Task: estimate the SevenNet-0 (machine-learned potential) result for K2Li8TaNbO10 (space group P1).
Answer: cell volume per atom 11.4 Å3/atom

Task: estimate the rev-vdW-DF2 result for Pb₃GeSSeTe₂ (space group Pmm2) (remark: doubtful: it includes the strain energy of another functional's geometry).
Answer: formation energy from the elements -0.42 eV atom⁻¹

Task: estimate the GGA-PBEsol result for a neutral O interstitial (Oᵢ) in α-Ga₂O₃ (space group R3̄c) (Ga-rich case, periodic cell with 40 atoms).
Answer: E_f 6.09 eV

Q: What does GGA-PBEsol give for a substitutional Nb impurity at the Ti site (Nb_Ti) (site 2 of 2) in ordered Zr₀.₂₅Ti₀.₇₅Si₂ (space group Cm) (1-in-6 replacement)?
A: The DOS near E_F (about ±0.4 eV) is 0.310 states/eV per atom.

Task: estimate the GGA-PBE result for a (001)-oriented surface of rock-salt NiO (12.6 Å thick) (remark: not the ground state).
Answer: ⟨d_NN⟩ 2.057 Å, film thickness (nucleus to nucleus) 10.52 Å and shortest interatomic contact 2.028 Å

Q: What does r²SCAN give for InN?
A: The a-axis lattice constant is 3.551 Å and the length of lattice vector c is 5.729 Å.
Experimentally, InN (P63mc) has a = 3.54, c = 5.7 Å.

Task: estimate the PET-OMat-S (machine-learned potential) result for a (001)-oriented surface of rutile VO₂ (7.1 Å thick).
Answer: specific surface energy 1.52 J/m^2

Task: estimate the DFT-LDA result for the (100) surface of Pt2SnSi (space group Pmn21) (7.2 Å film) (remark: doubtful: it includes the strain energy of another functional's geometry).
Answer: specific surface energy 1.50 J/m^2